First-principles data

## hcp-Ru(11-20) slab with one Ta atom adsorbed per supercell, surface cell area 80 Å²
DFT (r2SCAN) results
average Ru–Ta bond length between deposited atoms and the substrate: 2.58 Å